Computed values

compound & space group & system & functional & volume [Å³/atom] \\
\hline
PrAgAl3 intermetallic & No. 107 & biaxial ε_∥ = +0.75%, (100) plane & PBEsol & 20.2 \\
yttrium scandium indium nitride Y2Sc2InN5 & No. 5 & - & MACE-MPA-0 (machine-learned potential) & 13.1 \\
Ni2CuTe6 & C2/m & - & r2SCAN+D3(BJ) & 22.6 \\
Ge5Se7 & No. 12 & uniaxially strained by +1% along [100] & SevenNet-0 (machine-learned potential) & 25.9 \\
Au2Al intermetallic & No. 15 & - & PET-OMAD-S (machine-learned potential) & 16.3 \\
cadmium strontium rhodium oxide CdSr2RhO5 & No. 71 & biaxial ε_∥ = -2.25%, (001) plane & r2SCAN & 13.7 \\
Fe3PtNi4 intermetallic & No. 47 & - & PBEsol & 11.4 \\
FePt2Pd intermetallic & No. 47 & - & PBEsol & 14.1 \\